Calculated properties

1. TiSn2S6 (space group P-31m): r2SCAN+D3(BJ) (remark: doubtful: the cell and its end members may not have kept one structure) ΔE_mix vs. P-3m1 SnS2 and P-3m1 TiS2 76.99 meV/atom